DFT results

| Formula | Space group | Case | Functional | Remark | Result |
|---|---|---|---|---|---|
| KBi5Nb4O18 | Cm | (010) surface | band alignment in G0W0 (on r²SCAN's bands) | from the mean of two faces 2.6 eV apart | G0W0 ionization potential of the most stable surface 6.63 eV; G0W0 electron affinity 2.40 eV |
| Mg2CdZnSe4 (magnesium cadmium zinc selenide) | #121 | - | HSE06 | - | theoretical VBM–CBM gap 2.6 eV |
| RbCO2F | #11 | - | HSE06 | - | theoretical E_g (direct) 7.08 eV |
| In2Se3 (indium selenide) | #164 | (0001) surface | r²SCAN+rVV10 | - | surface energy γ 0.1 J/m^2 |
| HgAs | P-3m1 | (0001) surface | optB86b-vdW | - | surface energy γ 0.2 J/m^2 |
| NH4SnI3 | #62 | - | derived from HSE06, and from the study of self-trapping (r²SCAN+rVV10, with the carrier's self-interaction removed) | - | theoretical band gap minus the self-trapped hole level depth 1.82 eV |
| Ir4Al13 intermetallic | #12 | (001) surface | r2SCAN | - | surface energy γ 1.3 J/m^2 |
| BaGaAlSe4 (barium gallium aluminum selenide) | #125 | - | r²SCAN+rVV10 | - | crystal density 4.61 g/cm^3; energy above the convex hull of competing phases -1 meV per atom; atomization energy per atom 4.23 eV atom⁻¹ |